Relaxed structures from a DFT study of Y on Ga's site at the threading screw (c-type) dislocation in GaN (P63mc)

They can include metastable forms and reference structures, such as a clean host or a free molecule. Learned potentials proposed many of the starting structures, and made any amorphous part.

The defect in the dipole's cell (Ga335N336Y, charge -2), relaxed in r2SCAN:
672
Lattice="17.5781 -19.2567 2.5678 20.6375 19.2567 -2.5087 0 0 10.3674" pbc="T T T"
N 15.378 13.295 -1.411
N 16.96 10.533 -1.34
N 23.307 10.564 -1.286
N 24.894 13.336 -1.287
N 20.136 10.547 -1.237
N 18.558 13.296 -1.209
N 21.727 13.32 -1.168
N 20.135 16.073 -0.983
N 23.303 16.092 -1.007
Ga 13.743 8.705 -0.914
Ga 26.501 8.75 -0.845
Ga 15.341 11.457 -0.808
Ga 16.931 8.706 -0.675
Ga 24.916 11.485 -0.715
Ga 15.332 5.954 -0.645
Ga 24.919 5.98 -0.627
Ga 20.126 8.716 -0.58
Ga 23.32 8.726 -0.637
Ga 18.535 11.453 -0.623
Ga 21.727 11.469 -0.591
Ga 16.945 14.192 -0.604
Ga 18.526 5.967 -0.486
Ga 21.718 5.981 -0.474
Ga 20.13 14.209 -0.48
Ga 23.321 14.224 -0.515
N 4.271 3.246 -0.273
Ga 16.932 3.216 -0.304
Ga 23.269 3.251 -0.273
Ga 18.529 16.952 -0.297
Ga 21.712 16.964 -0.256
Ga 20.109 3.228 -0.238
N 32.829 3.245 -0.215
Ga 12.195 0.46 0.028
Ga 15.375 0.466 0.008
Ga 18.553 0.47 0.03
Ga 24.864 0.506 0.044
Ga 21.72 0.481 0.053
N 7.506 3.234 0.05
N 9.267 0.389 0.234
Ga 2.651 2.29 0.2
Ga 34.468 2.285 0.245
Ga 17.001 -2.285 0.338
Ga 5.84 2.286 0.339
Ga 23.373 -2.265 0.412
N 28.237 -3.177 0.485
Ga 13.822 -2.287 0.491
N 9.054 5.956 0.501
N 31.221 5.961 0.515
Ga 26.548 -2.244 0.641
Ga 31.309 2.267 0.562
N 29.531 3.156 0.709
N 10.616 8.709 0.697
Ga 24.974 -5.017 0.797
N 8.95 -3.148 0.781
N 10.739 3.218 0.81
Ga 32.868 5.013 0.775
N 29.656 8.727 0.764
N 7.43 -5.922 0.929
Ga 12.244 -5.028 0.915
Ga 10.635 -2.249 0.944
Ga 9.053 2.384 0.871
Ga 7.397 5.035 0.866
N 12.215 5.949 0.977
N 28.06 5.962 1.024
N 13.784 8.7 1.042
Ga 26.566 -7.775 1.083
N 31.374 -3.175 1.11
Ga 8.984 7.785 1.149
N 26.473 8.735 1.107
N 15.386 11.436 1.145
Ga 10.652 -7.774 1.152
Ga 28.149 -4.992 1.187
N 24.894 11.498 1.239
N 5.821 -3.166 1.313
N 15.359 5.923 1.311
N 24.887 5.952 1.331
N 16.954 8.686 1.278
N 23.303 8.719 1.317
N 18.554 11.45 1.33
N 16.991 14.192 1.349
Ga 29.735 -7.782 1.443
Ga 9.064 -4.99 1.371
Ga 29.684 4.924 1.407
Ga 10.579 5.027 1.393
N 20.128 8.702 1.373
N 21.723 11.475 1.362
N 23.314 14.25 1.439
Ga 7.476 -7.772 1.516
N 34.555 -3.21 1.46
Ga 29.723 -2.197 1.517
N 13.789 3.139 1.45
N 26.513 3.157 1.472
N 18.535 5.934 1.469
N 21.712 5.947 1.481
Ga 12.157 7.792 1.54
N 20.147 14.226 1.473
Ga 28.11 7.798 1.592
Ga 13.75 10.543 1.643
Ga 31.323 -5.029 1.663
N 32.943 -0.463 1.718
N 7.17 -0.378 1.657
N 16.953 3.168 1.652
N 20.127 3.181 1.715
N 23.303 3.188 1.676
Ga 26.518 10.563 1.74
N 18.574 16.977 1.657
N 21.733 16.997 1.698
Ga 5.878 -5.033 1.788
N 1.05 -0.414 1.812
N 4.181 -0.394 1.788
N 36.106 -0.427 1.843
N 28.246 0.405 1.79
Ga 15.337 7.786 1.847
Ga 15.368 13.259 1.819
Ga 7.403 -2.259 1.888
Ga 13.741 5.03 1.879
Ga 26.52 5.043 1.895
Ga 24.923 7.804 1.889
Ga 16.945 10.528 1.89
Ga 23.33 10.556 1.943
Ga 24.93 13.316 1.941
N 12.246 0.289 1.984
N 15.404 0.395 1.963
N 18.574 0.418 1.985
N 21.759 0.425 2.009
N 24.961 0.41 2.002
Ga 28.255 2.359 2.033
Ga 18.534 7.792 2.013
Ga 21.73 7.803 2.029
Ga 20.138 10.542 1.994
Ga 18.552 13.274 2.023
Ga 32.935 -2.332 2.069
N 29.537 -0.291 2.059
Ga 12.223 2.218 2.062
Ga 16.936 5.044 2.117
Ga 23.327 5.061 2.139
Ga 21.738 13.298 2.062
N 15.443 -16.013 2.216
N 18.644 -16.015 2.206
Ga 4.256 -2.281 2.175
N 34.577 2.343 2.187
N 2.656 2.351 2.154
Ga 20.131 5.053 2.195
Ga 20.144 16.035 2.246
Ga 23.332 16.054 2.221
N 17.009 -2.337 2.293
N 20.199 -2.326 2.283
Ga 8.809 0.34 2.304
Ga 15.367 2.288 2.334
Ga 24.937 2.314 2.335
N 5.824 2.378 2.288
N 13.834 -2.363 2.443
N 23.403 -2.32 2.371
Ga 18.546 2.3 2.424
Ga 21.733 2.31 2.44
N 31.573 2.262 2.367
N 17.021 -13.281 2.462
N 20.228 -13.278 2.487
N 18.61 -5.071 2.494
N 21.808 -5.061 2.547
N 13.803 -13.285 2.598
N 18.617 -10.544 2.591
N 17.012 -7.812 2.629
N 20.214 -7.804 2.617
N 15.417 -5.082 2.592
N 26.643 -2.337 2.617
Ga 34.501 0.45 2.556
Ga 2.616 0.462 2.559
Ga 5.726 0.473 2.572
Ga 31.442 0.467 2.553
Ga 37.675 0.454 2.603
Ga 17.037 -16.969 2.739
N 23.435 -13.283 2.68
N 15.409 -10.551 2.667
N 21.822 -10.541 2.676
Ga 16.997 -0.455 2.718
Ga 20.174 -0.444 2.731
N 32.846 5.097 2.73
N 13.813 -7.818 2.798
N 23.413 -7.796 2.759
N 25.006 -5.046 2.753
Ga 13.84 -0.463 2.763
Ga 23.368 -0.426 2.772
Ga 26.586 -0.413 2.787
N 8.97 2.267 2.826
N 7.428 5.062 2.819
N 12.199 -10.54 2.914
N 25.018 -10.545 2.914
N 12.233 -5.094 2.868
N 10.681 -2.425 2.904
Ga 18.617 -14.218 3.023
N 26.599 -7.794 3.039
Ga 18.611 -3.202 2.994
Ga 21.799 -3.187 3.036
Ga 4.222 3.215 2.954
Ga 15.424 -14.226 3.065
Ga 21.802 -14.217 3.128
N 10.61 -7.775 3.11
N 28.196 -5.061 3.146
Ga 15.44 -3.215 3.078
Ga 10.715 -0.54 3.112
Ga 33 3.198 3.058
N 9.031 7.771 3.107
Ga 17.019 -11.472 3.213
Ga 20.206 -11.463 3.225
Ga 17.026 -5.965 3.209
Ga 20.207 -5.95 3.19
Ga 25.002 -3.157 3.212
Ga 15.43 -8.727 3.337
Ga 18.615 -8.713 3.252
Ga 21.798 -8.703 3.322
Ga 23.39 -5.936 3.321
N 9.013 -4.996 3.332
Ga 7.386 3.181 3.263
Ga 13.827 -11.481 3.366
Ga 23.387 -11.463 3.396
N 29.781 -7.797 3.399
Ga 13.852 -5.983 3.39
Ga 12.301 -3.248 3.372
N 10.624 4.972 3.355
N 29.547 4.961 3.419
Ga 24.975 -8.704 3.54
N 7.433 -7.758 3.474
N 29.921 -2.492 3.461
N 12.198 7.756 3.498
N 28.041 7.816 3.543
Ga 12.237 -8.719 3.577
Ga 26.556 -5.942 3.612
N 31.415 -5.095 3.611
N 13.783 10.532 3.599
Ga 10.644 -11.495 3.71
Ga 10.655 -5.945 3.736
N 5.849 -4.984 3.746
Ga 28.19 -3.221 3.713
Ga 8.979 5.931 3.725
Ga 31.22 5.879 3.707
N 26.477 10.575 3.693
N 7.437 -2.175 3.846
N 13.785 4.987 3.836
N 26.409 5.044 3.848
N 15.366 7.766 3.802
N 24.876 7.807 3.844
N 16.959 10.535 3.844
N 15.377 13.3 3.773
Ga 9.062 -8.709 3.921
Ga 28.147 -8.705 3.869
Ga 10.569 8.709 3.924
N 20.135 10.548 3.947
N 23.306 10.564 3.897
N 24.896 13.331 3.895
Ga 29.745 -5.957 4.024
Ga 9.082 -3.174 3.986
N 33.029 -2.335 4.019
N 12.235 2.174 4.006
N 27.92 2.282 3.999
Ga 10.562 3.139 4.002
N 18.539 7.781 3.965
N 21.71 7.796 3.982
Ga 29.691 8.703 3.994
N 18.555 13.3 3.977
N 21.727 13.32 4.016
N 4.268 -2.235 4.131
Ga 29.752 -0.674 4.085
N 16.949 5.013 4.07
N 20.115 5.029 4.147
N 23.274 5.041 4.092
Ga 7.479 -5.939 4.157
Ga 12.147 5.938 4.205
Ga 28.065 5.98 4.215
N 20.136 16.074 4.201
N 23.305 16.09 4.176
N 15.365 2.245 4.287
N 24.798 2.262 4.273
Ga 13.742 8.707 4.27
Ga 26.504 8.735 4.333
Ga 31.396 -3.294 4.358
N 18.529 2.262 4.376
N 21.681 2.27 4.388
Ga 15.339 11.46 4.376
Ga 5.903 -3.182 4.538
N 31.418 0.27 4.48
N 2.673 0.502 4.511
N 5.866 0.536 4.504
N 34.558 0.471 4.515
Ga 15.33 5.955 4.538
Ga 16.93 8.708 4.508
Ga 23.317 8.729 4.547
Ga 24.918 11.479 4.466
N 37.718 0.49 4.557
Ga 29.505 3.231 4.579
Ga 24.894 5.991 4.577
Ga 20.124 8.718 4.603
Ga 18.533 11.456 4.562
Ga 21.727 11.47 4.593
Ga 16.941 14.198 4.584
N 17.073 -16.919 4.69
Ga 34.554 -3.261 4.693
N 13.771 -0.513 4.719
N 16.964 -0.494 4.672
N 20.139 -0.486 4.684
N 23.294 -0.482 4.724
N 26.384 -0.483 4.744
Ga 13.73 3.202 4.672
Ga 26.412 3.254 4.66
Ga 18.522 5.967 4.698
Ga 21.71 5.98 4.711
Ga 20.13 14.21 4.705
Ga 23.322 14.222 4.668
N 18.591 -3.229 4.948
Ga 7.514 -0.409 4.896
N 4.281 3.247 4.91
Ga 16.932 3.215 4.878
Ga 20.111 3.226 4.941
Ga 23.279 3.238 4.896
Ga 18.529 16.953 4.887
Ga 21.713 16.963 4.929
N 15.422 -14.166 5.021
N 18.622 -14.167 4.978
N 15.387 -3.237 5.034
N 21.794 -3.223 4.992
Ga 32.99 -0.574 4.966
Ga 1.081 -0.465 5.042
Ga 4.274 -0.453 5.022
Ga 28.015 0.516 4.964
N 33.038 3.25 4.981
N 21.814 -14.163 5.081
N 20.209 -5.963 5.144
Ga 36.124 -0.481 5.065
N 10.467 -0.41 5.09
N 17.014 -11.434 5.167
N 20.216 -11.432 5.178
N 18.612 -8.7 5.205
N 17.003 -5.968 5.163
N 25.008 -3.213 5.172
Ga 12.195 0.459 5.212
Ga 15.375 0.466 5.191
Ga 18.553 0.469 5.213
Ga 21.721 0.482 5.236
Ga 24.868 0.517 5.228
N 7.51 3.235 5.234
N 13.807 -11.438 5.32
N 23.416 -11.444 5.35
N 15.406 -8.705 5.291
N 21.817 -8.7 5.276
N 13.794 -5.969 5.347
N 23.416 -5.959 5.277
N 12.166 -3.212 5.335
Ga 31.42 2.192 5.306
Ga 15.484 -16.056 5.443
Ga 18.639 -16.046 5.434
N 9.268 0.388 5.418
Ga 2.666 2.288 5.384
Ga 34.566 2.257 5.447
N 12.194 -8.713 5.534
N 25.016 -8.712 5.496
Ga 17 -2.288 5.522
Ga 20.187 -2.28 5.51
Ga 5.845 2.286 5.523
N 26.616 -5.951 5.571
Ga 23.375 -2.261 5.593
Ga 17.017 -13.3 5.692
Ga 20.202 -13.292 5.716
N 10.589 -11.489 5.667
N 10.591 -5.941 5.695
Ga 18.607 -5.037 5.724
N 28.236 -3.16 5.673
Ga 13.821 -2.289 5.675
N 31.179 5.946 5.676
N 9.054 5.957 5.684
Ga 13.819 -13.311 5.832
Ga 18.609 -10.544 5.822
N 28.194 -8.722 5.827
Ga 20.204 -7.786 5.847
Ga 15.422 -5.046 5.822
Ga 21.795 -5.026 5.776
Ga 26.558 -2.211 5.821
Ga 23.382 -13.297 5.907
Ga 15.42 -10.554 5.897
Ga 21.796 -10.538 5.905
N 9.016 -8.705 5.878
Ga 17.016 -7.796 5.859
Ga 32.857 4.988 5.943
N 10.616 8.711 5.88
Ga 13.827 -7.805 6.027
Ga 23.39 -7.779 5.987
N 29.784 -5.948 5.982
Ga 24.978 -5.006 5.979
N 8.95 -3.151 5.964
N 10.739 3.219 5.994
Ga 7.398 5.035 6.049
N 29.644 8.737 5.953
Ga 12.224 -10.573 6.135
Ga 24.979 -10.545 6.142
N 7.431 -5.928 6.113
Ga 12.242 -5.033 6.099
Ga 10.635 -2.251 6.128
Ga 9.055 2.384 6.055
N 12.214 5.951 6.161
N 27.929 6.088 6.16
N 13.783 8.703 6.225
Ga 10.647 -7.784 6.336
Ga 26.566 -7.771 6.267
N 31.375 -3.162 6.295
Ga 8.984 7.786 6.332
N 26.433 8.782 6.286
N 15.383 11.445 6.329
Ga 28.148 -4.981 6.372
N 24.879 11.517 6.42
N 5.821 -3.168 6.496
N 29.03 3.417 6.515
N 15.355 5.925 6.495
N 24.851 5.974 6.53
N 16.949 8.691 6.462
N 23.287 8.732 6.5
N 18.546 11.463 6.514
N 21.715 11.484 6.546
N 16.976 14.22 6.536
Ga 29.734 -7.777 6.626
Ga 9.064 -4.993 6.554
N 13.785 3.14 6.633
N 26.194 3.196 6.602
Ga 10.578 5.028 6.577
N 20.119 8.711 6.556
N 23.305 14.259 6.622
Ga 7.475 -7.778 6.699
N 34.547 -3.199 6.651
Ga 29.727 -2.179 6.703
Ga 29.565 5.208 6.65
N 18.525 5.939 6.652
N 21.69 5.958 6.664
Ga 12.156 7.794 6.723
N 20.138 14.236 6.657
Ga 31.322 -5.021 6.844
N 7.17 -0.379 6.84
N 16.94 3.17 6.834
Ga 28.06 7.87 6.788
Ga 13.749 10.546 6.827
N 18.557 16.994 6.84
N 32.955 -0.446 6.926
N 28.156 0.334 6.91
N 20.092 3.185 6.895
N 23.209 3.193 6.852
Ga 26.501 10.593 6.927
N 21.722 17.003 6.883
Ga 5.878 -5.036 6.972
N 1.052 -0.415 6.997
N 4.182 -0.394 6.971
N 36.11 -0.426 7.024
Ga 15.335 7.789 7.03
Ga 15.361 13.269 7.004
Ga 7.402 -2.26 7.072
N 15.4 0.395 7.147
Ga 13.739 5.031 7.062
Ga 26.492 5.051 7.076
Ga 24.906 7.821 7.076
Ga 16.941 10.534 7.074
Ga 23.322 10.566 7.128
Ga 24.922 13.328 7.126
N 29.49 -0.256 7.244
N 12.245 0.29 7.167
N 18.567 0.418 7.169
N 21.742 0.423 7.194
N 24.934 0.412 7.2
Ga 12.219 2.219 7.245
Ga 27.725 2.249 7.191
Ga 18.529 7.796 7.196
Ga 21.719 7.811 7.213
Ga 20.131 10.55 7.177
Ga 18.54 13.289 7.206
Ga 21.73 13.306 7.246
Ga 32.922 -2.321 7.275
N 2.657 2.35 7.339
N 31.526 2.343 7.282
Ga 16.93 5.045 7.3
Ga 23.3 5.065 7.317
N 15.504 -16.018 7.397
N 18.669 -16.013 7.387
Ga 4.256 -2.282 7.359
N 34.58 2.328 7.401
Ga 20.118 5.056 7.378
Ga 20.129 16.046 7.43
Ga 23.324 16.061 7.405
N 17.007 -2.339 7.476
N 20.194 -2.33 7.467
Ga 8.809 0.339 7.488
Ga 15.36 2.288 7.518
N 5.825 2.377 7.472
N 17.023 -13.279 7.646
N 13.832 -2.363 7.627
N 23.394 -2.331 7.552
Ga 31.412 0.537 7.6
Ga 18.525 2.299 7.608
Ga 21.676 2.308 7.627
Ga 24.781 2.311 7.571
N 20.231 -13.276 7.67
N 18.608 -5.072 7.678
N 21.805 -5.065 7.73
Ga 2.616 0.461 7.744
N 13.799 -13.279 7.788
N 18.617 -10.544 7.775
N 17.011 -7.812 7.812
N 20.213 -7.805 7.801
N 15.415 -5.082 7.775
N 26.626 -2.346 7.801
Ga 34.512 0.437 7.761
Ga 5.727 0.472 7.756
Ga 37.676 0.453 7.79
Ga 17.076 -16.974 7.923
N 23.437 -13.282 7.864
N 15.409 -10.549 7.851
N 21.822 -10.541 7.86
N 23.413 -7.798 7.942
N 25.003 -5.053 7.934
Ga 13.837 -0.463 7.947
Ga 16.991 -0.457 7.902
Ga 20.163 -0.45 7.915
N 32.864 5.098 7.906
N 13.811 -7.819 7.98
Ga 23.346 -0.442 7.954
Ga 26.556 -0.431 8.006
N 8.971 2.267 8.01
N 7.428 5.061 8.003
N 12.195 -10.542 8.091
N 25.019 -10.544 8.098
N 12.231 -5.093 8.051
N 10.68 -2.424 8.087
Ga 4.223 3.215 8.138
Ga 15.425 -14.228 8.241
Ga 18.62 -14.218 8.206
N 26.6 -7.791 8.222
Ga 18.608 -3.205 8.177
Ga 21.793 -3.193 8.22
Ga 32.969 3.17 8.177
Ga 21.804 -14.216 8.311
N 10.608 -7.772 8.293
N 28.198 -5.051 8.33
Ga 15.438 -3.215 8.261
Ga 10.715 -0.54 8.296
N 9.031 7.77 8.29
Ga 17.019 -11.472 8.396
Ga 20.207 -11.463 8.408
Ga 18.614 -8.713 8.435
Ga 17.024 -5.965 8.393
Ga 20.205 -5.953 8.374
Ga 24.993 -3.168 8.396
Ga 7.386 3.181 8.447
Ga 13.827 -11.48 8.549
Ga 15.429 -8.726 8.52
Ga 21.798 -8.704 8.506
Ga 23.388 -5.94 8.504
N 9.012 -4.993 8.515
N 10.625 4.972 8.539
Ga 23.388 -11.462 8.579
N 29.78 -7.792 8.582
Ga 13.851 -5.982 8.572
Ga 12.3 -3.247 8.556
N 29.918 -2.449 8.647
N 29.653 5.305 8.558
Ga 24.975 -8.703 8.723
N 7.428 -7.749 8.658
Y 29.812 3.091 8.694
N 12.199 7.754 8.682
N 28.033 7.852 8.743
Ga 12.236 -8.717 8.756
Ga 26.558 -5.939 8.795
N 31.409 -5.08 8.794
N 13.785 10.529 8.783
Ga 10.646 -11.484 8.874
Ga 10.655 -5.942 8.919
N 5.846 -4.979 8.93
Ga 28.19 -3.208 8.894
Ga 8.979 5.93 8.909
Ga 31.333 6.021 8.917
N 26.472 10.589 8.881
N 7.435 -2.173 9.031
N 13.786 4.986 9.02
N 26.466 5.039 9.039
N 15.367 7.765 8.986
N 24.881 7.808 9.03
Ga 9.061 -8.698 9.105
Ga 28.147 -8.704 9.052
N 27.751 2.12 9.101
N 18.541 7.78 9.149
Ga 10.569 8.707 9.108
Ga 29.744 -5.953 9.207
Ga 9.081 -3.171 9.169
N 32.985 -2.27 9.222
N 12.236 2.174 9.19
Ga 10.562 3.139 9.187
N 21.711 7.797 9.166
Ga 29.701 8.72 9.172
Ga 7.477 -5.932 9.341
N 4.263 -2.232 9.315
Ga 29.724 -0.618 9.257
N 16.951 5.013 9.254
N 20.12 5.029 9.332
N 23.284 5.043 9.271
Ga 12.147 5.937 9.389
Ga 28.104 6.012 9.438
Ga 31.378 -3.281 9.544
N 15.366 2.245 9.471
N 24.795 2.284 9.516
N 31.326 0.505 9.6
N 18.529 2.263 9.562
N 21.678 2.272 9.579
Ga 5.899 -3.178 9.722
N 2.663 0.503 9.696
N 5.862 0.536 9.689
N 34.516 0.491 9.712
N 37.694 0.495 9.744
N 17.075 -16.92 9.878
Ga 34.525 -3.222 9.877
N 13.771 -0.512 9.902
N 16.964 -0.493 9.856
N 20.138 -0.486 9.869
N 23.289 -0.487 9.905
Ga 13.73 3.202 9.857
Ga 26.467 3.232 9.886
N 26.375 -0.527 9.965
N 18.591 -3.229 10.132
Ga 32.881 -0.464 10.133
Ga 7.512 -0.408 10.081
N 15.433 -14.168 10.198
N 18.626 -14.168 10.161
N 15.389 -3.233 10.217
N 21.792 -3.226 10.177
Ga 1.065 -0.458 10.226
Ga 4.266 -0.45 10.206
Ga 27.974 0.513 10.202
N 21.816 -14.163 10.265
N 17.019 -11.434 10.35
N 17.005 -5.966 10.347
N 20.209 -5.964 10.328
Ga 36.09 -0.465 10.257
N 10.467 -0.408 10.274
N 20.218 -11.433 10.361
N 18.614 -8.7 10.388
N 24.997 -3.231 10.357
N 13.818 -11.432 10.504
N 23.416 -11.445 10.533
N 15.41 -8.701 10.474
N 21.816 -8.702 10.46
N 13.799 -5.958 10.528
N 23.412 -5.966 10.461
N 12.167 -3.208 10.519
Ga 15.486 -16.053 10.634
Ga 18.639 -16.047 10.62
N 12.21 -8.681 10.712
N 25.015 -8.714 10.68
Ga 20.186 -2.28 10.695
N 10.637 -11.399 10.83
N 26.614 -5.956 10.754
Ga 17.024 -13.3 10.874
Ga 20.205 -13.292 10.899
N 10.592 -5.933 10.879
Ga 18.608 -5.036 10.908
Ga 13.839 -13.311 11.003
Ga 18.613 -10.543 11.005
N 28.194 -8.725 11.01
Ga 17.02 -7.793 11.043
Ga 20.205 -7.786 11.031
Ga 15.426 -5.04 11.005
Ga 21.794 -5.028 10.96
Ga 23.383 -13.298 11.09
Ga 15.43 -10.551 11.08
Ga 21.797 -10.54 11.089
N 9.018 -8.688 11.061
Ga 13.839 -7.788 11.211
Ga 23.389 -7.783 11.172
N 29.786 -5.955 11.165
Ga 12.26 -10.524 11.322
Ga 24.98 -10.547 11.326
